| Formula | Symmetry | System | Theory | Remark | Surface energy [J/m2] |
|---|---|---|---|---|---|
| ordered W0.5Mo0.5N | Pnnm, no. 58 | (100) facet, 9.8 Å film | PBE+rVV10L | doubtful: it includes the strain energy of another functional's geometry | 2.47 |